PBEsol gives a neutral vacancy on the S sublattice (site 3 of 7) in ordered Cd0.875Hg0.125S0.875Se0.125 [No. 160] (48-atom simulation cell) a theoretical maximum gap around the Fermi energy of 0.462 eV and a theoretical HOMO-LUMO gap of 0.462 eV.